First-principles data

Calculations on one CH4 molecule in amorphous TiSi2O6 (at one cell's lowest site, centred 3.2 Å from the nearest atom of the undisturbed glass, closest contact H to O 2.72 Å, at rest) with r²SCAN+rVV10 (remark: a learned potential made the glass) yield a highest harmonic frequency of the guest (host atoms fixed) of 3140 1/cm, a 2nd highest harmonic frequency of the guest (host atoms fixed) of 3130 1/cm, a harmonic vibrational frequency of the guest's 3rd highest mode with the glass atoms frozen of 3100 1/cm, a 4th highest harmonic vibrational wavenumber of the guest in the rigid glass of 3000 1/cm, a 5th highest harmonic vibrational wavenumber of the guest in the rigid glass of 1540 1/cm and a 6th highest harmonic vibrational wavenumber of the guest in the rigid glass of 1530 1/cm.